First-principles data

Calculations on the (110) face of Co1 Ni1 Pt2 [#25] (film 4.3 angstroms in thickness) with DFT-HSE06 yield a workfunction of 5.07 eV.
With r2SCAN+SOC, we obtain for a neutral Ta-on-Zr antisite defect in a sheet of Se6 Ta1 Zr2 (36 atoms per supercell) a workfunction of 5.10 eV.